Within MS-PBEl, a (001) slab of Ta2Rh2In (ca. 8 Å thick, in the ordered crystal's own setting, outermost Ta sites occupied by Nb) is found to have a density of states within about 0.2 eV of the Fermi level of 1.054 states/eV per atom. Within HSE12s, thortveitite-type dicobalt diphosphate is found to have a net moment of 0.55 μB/atom. The (100) surface of TaIr5 in Cmmm (3.9 Å film) was studied in DFT-PBEsol, where its work function equals 5.15 eV. Within optB88-vdW, a neutral S-on-Se antisite (site 2 of 3) in TaPt2S3Se3 in P3m1 (36-atom cell) is found to have a density of states within about 0.4 eV of the Fermi level of 0.249 states/eV per atom. Within rev-vdW-DF2, Ru2PtNiAl4 in P4mm is found to have a density of states within about 0.4 eV of the Fermi level of 0.438 states/eV per atom. Within DFT-r2SCAN, the RhNi3Al4(110) surface in P4/mmm (t_film = 6.1 Å) is found to have a density of states within about 0.2 eV of the Fermi level of 0.523 states/eV per atom. A neutral vacant gold site (Va_{Au}) in NiAu3As8 in R-3 (24-atom supercell) was studied in DFT-PBEsol, where its density of states within about 0.4 eV of the Fermi level equals 0.392 states/eV per atom. Cu2C3S3 in P-1 was studied in DFT-PBEsol, where its lattice constant a equals 3.809 Å, its lattice constant b equals 8.245 Å and its lattice constant c equals 8.283 Å. Within DFT-HSE06, a substitutional zinc impurity at the cobalt site (Zn_{Co}) in TaIrCo4 in F-43m (1/16 substitution) is found to have a net spin moment of the cell of 29.05 μB and a largest spin moment on one atom of 2.091 μB. Within DFT-PBEsol, a substitutional germanium impurity at the antimony site (Ge_{Sb}) in Ti2SbS in R3m (1/16 substitution) is found to have a substitution energy of 0.00 eV. Within MS0, a substitutional hafnium impurity at the tungsten site (Hf_{W}) in TiWCo3Al3 in P-4m2 (1/4 substitution) (remark: doubtful: it includes the strain energy of another functional's geometry) is found to have a substitution energy of -0.67 eV. the SrMg2InSn(100) surface in I4mm (t_film = 4.7 Å) was studied in BEEF-vdW (remark: doubtful: it includes the strain energy of another functional's geometry), where its surface energy equals 0.73 J/m2. Within rev-vdW-DF2, a sheet of 1T-CrTe2 in P-3m1 (2 layers) is found to have a net moment of 0.82 μB/atom. Co4Pt6Ni2Cu3Au in P1 was studied in DFT-r2SCAN, where its net moment equals 0.67 μB/atom. Within DFT-PBEsol, a substitutional rhodium impurity at the tungsten site (Rh_{W}) in Ba3W2O9 in R-3c (1/4 substitution) is found to have a lattice constant a of 10.03 Å, a lattice constant c of 13.85 Å, a mean distance from the doped site to its 3 nearest neighbours of 1.849 Å and a change in volume per atom of -0.947 %. the La8AgSn2(100) surface in C2/m (t_film = 9.4 Å) was studied in r2SCAN+rVV10, where its density of states within about 0.2 eV of the Fermi level equals 0.898 states/eV per atom. A neutral vacant gallium site (Va_{Ga}) (next to 2 N and 2 P) in Ga3N2P in I-4m2 (30-atom supercell) was studied in DFT-PBEsol, where its density of states within about 0.4 eV of the Fermi level equals 0.129 states/eV per atom. Within DFT-PBEsol, a substitutional tin impurity at the lithium site (Sn_{Li}) (site 1 of 3) in Li7TaO6 in R3 (1/14 substitution) is found to have a substitution energy of 5.55 eV. Within DFT-r2SCAN, a substitutional tin impurity at the silicon site (Sn_{Si}) in ilmenite-type zinc metasilicate (with 25% tin) is found to have a calculated widest gap near the Fermi level of 3.791 eV and a calculated gap between filled and empty levels of 3.791 eV. Cu2HgGeTe2S2 in Pmn21 was studied in PET-OMAD-S+D3(BJ) (machine-learned potential), where its shear modulus (Hill average) equals 20.22 GPa, its Young's modulus (Hill average) equals 55.09 GPa, its highest zone-centre vibration of the computed cell equals 344.4 cm⁻¹, its energy of mixing from Cu2HgGeS4 and Cu2HgGeTe4 in the Pmn21 structure equals 25.11 meV/atom, its Poisson's ratio (Hill average) equals 0.362 and its longitudinal speed of sound in a polycrystal equals 3.778 km/s. The (100) surface of Pd2GeSi in P21 (14.8 Å film) was studied in DFT-PBEsol, where its mean distance to the nearest neighbour equals 2.464 Å, its distance between the film's outermost nuclei equals 13.41 Å and its shortest distance between two atoms equals 2.388 Å. Ag2CuTaTe4 in P-42m was studied in evGW@r2SCAN, where its calculated band gap equals 2.12 eV. Within DFT-r2SCAN, the Y2Ni3B6(010) surface in Cmmm (t_film = 12.9 Å) is found to have a work function of 3.22 eV. A substitutional silver impurity at the tantalum site (Ag_{Ta}) in cubic potassium tantalum oxide (with 25% silver) was studied in DFT-r2SCAN (remark: doubtful: the moment doesn't fit the electron count, so bands are partly filled on this k-mesh), where its net spin moment of the cell equals 1.062 μB and its largest spin moment on one atom equals 0.166 μB. Within rev-vdW-DF2, As substituting for Nb in δ′-NbN in P63/mmc (1 in 24) (remark: doubtful: it includes the strain energy of another functional's geometry) is found to have a substitution energy of 5.15 eV. A neutral iridium self-interstitial (Ir_{i}) in Sc2Ir5P2 in P4/mmm (36-atom simulation cell, with respect to the elemental phases) was studied in N12 (remark: doubtful: it includes the strain energy of another functional's geometry), where its defect formation energy equals 3.25 eV. Within DFT-HSE06, FeCo14Ge in P4/mmm is found to have a largest spin moment on one atom of 3.302 μB. Within DFT-PBEsol, Zr2Ir2CoNiAl2 in P-4m2 is found to have a lattice constant a of 4.375 Å, a lattice constant c of 6.202 Å, a density of 10.33 g/cm³, a mean distance to the nearest neighbour of 2.679 Å and a mean distance from Co to its 8 nearest neighbours of 2.680 Å. Within DFT (LDA), Cu4Zn3Al2 in P-3m1 is found to have a density of states within about 0.2 eV of the Fermi level of 0.170 states/eV per atom. Within DFT-PBEsol, the FeSeS(010) surface in P2_1/c (t_film = 13.8 Å) is found to have a surface energy of 1.36 J/m2. Within DFT-r2SCAN, a substitutional cadmium impurity at the zinc site (Cd_{Zn}) in a sheet of zinc molybdenum oxide (ZnMoO4) (1/6 substitution) is found to have a calculated widest gap near the Fermi level of 3.318 eV and a calculated gap between filled and empty levels of 3.318 eV. Within DFT-r2SCAN, Pb substituting for Nb in C15 NbCo2 in Fd-3m (1 in 8) is found to have a density of states within about 0.4 eV of the Fermi level of 1.379 states/eV per atom.